Calculated properties

| formula | space group | functional | result |
|---|---|---|---|
| rhenium bromide (ReBr₃) | #166 | r2SCAN+rVV10 | ⟨V_Bader⟩(Re) 14.5 Å3; ⟨V_Bader⟩(Br) 32.7 Å3 |
| Y₂Au₃Ga₅ intermetallic | #36 | DFT-r2SCAN | ⟨V_Bader⟩(Y) 15.5 Å3; ⟨V_Bader⟩(Au) 25.2 Å3; ⟨V_Bader⟩(Ga) 16.6 Å3 |
| C₂₁H₃₀CuF₆Sb | #146 | r2SCAN+rVV10 | ⟨V_Bader⟩(Cu) 12.4 Å3; ⟨V_Bader⟩(C) 8.5 Å3; ⟨V_Bader⟩(Sb) 8.2 Å3; ⟨V_Bader⟩(H) 6.4 Å3; ⟨V_Bader⟩(F) 16.4 Å3 |
| La₇Ru₃ intermetallic | #62 | DFT-r2SCAN | ⟨V_Bader⟩(La) 28.7 Å3; ⟨V_Bader⟩(Ru) 32.5 Å3 |
| TlZnI3 | P1 | r2SCAN+rVV10 | ⟨V_Bader⟩(Tl) 34.9 Å3; ⟨V_Bader⟩(Zn) 15.2 Å3; ⟨V_Bader⟩(I) 47.4 Å3 |
| magnesium platinum neptunium oxide (Mg₂PtNpO₈) | #65 | DFT-r2SCAN | ⟨V_Bader⟩(Mg) 4.7 Å3; ⟨V_Bader⟩(Pt) 11.3 Å3; ⟨V_Bader⟩(Np) 14.0 Å3; ⟨V_Bader⟩(O) 13.1 Å3 |
| lanthanum titanium vanadium sulfide (La₂TiVS₆) | #14 | DFT-r2SCAN | ⟨V_Bader⟩(La) 20.2 Å3; ⟨V_Bader⟩(Ti) 9.0 Å3; ⟨V_Bader⟩(V) 10.7 Å3; ⟨V_Bader⟩(S) 25.2 Å3 |
| potassium lithium sulfide (KLiS) | #129 | DFT-r2SCAN | ⟨V_Bader⟩(K) 21.7 Å3; ⟨V_Bader⟩(Li) 3.6 Å3; ⟨V_Bader⟩(S) 39.3 Å3 |
| Cs8ZrMo6O24 | C2/m | DFT-r2SCAN | ⟨V_Bader⟩(Cs) 34.6 Å3; ⟨V_Bader⟩(Zr) 10.3 Å3; ⟨V_Bader⟩(Mo) 11.4 Å3; ⟨V_Bader⟩(O) 18.6 Å3 |
| BaCuSn₄ intermetallic | #63 | DFT-r2SCAN | ⟨V_Bader⟩(Ba) 27.0 Å3; ⟨V_Bader⟩(Cu) 16.6 Å3; ⟨V_Bader⟩(Sn) 29.4 Å3 |
| strontium zinc sulfide (Sr₂ZnS₃) | #62 | DFT-r2SCAN | ⟨V_Bader⟩(Sr) 18.8 Å3; ⟨V_Bader⟩(Zn) 12.8 Å3; ⟨V_Bader⟩(S) 30.5 Å3 |
| rubidium lithium manganese iodide (RbLiMn₂I₈) | #147 | r2SCAN+U+rVV10 | ⟨V_Bader⟩(Rb) 32.7 Å3; ⟨V_Bader⟩(Li) 4.0 Å3; ⟨V_Bader⟩(Mn) 15.6 Å3; ⟨V_Bader⟩(I) 48.0 Å3 |